DFT results

Pd9Al2Bi intermetallic (P4/mmm, No. 123), substitutional Ni on the Pd site (Ni_Pd) (site 1 of 4), 1 in 36 by DFT (PBEsol) => energy of substitution 0.60 eV
Ru3PtAl4 intermetallic (Pmmm, No. 47) by DFT (r2SCAN) => lattice constant a 3.039 Å, unit cell dimension b 4.198 Å, unit cell dimension c 8.421 Å
zirconium niobium aluminum carbide ZrNb3Al2C2 (P3m1, No. 156) by hybrid DFT (HSE06) (remark: doubtful: it includes the strain energy of another functional's geometry) => formation energy per atom -0.70 eV atom⁻¹
K2WO3S (P-1, No. 2), substitutional P on the S site (P_S), 1 in 4 by DFT (PBEsol) => energy of substitution 2.91 eV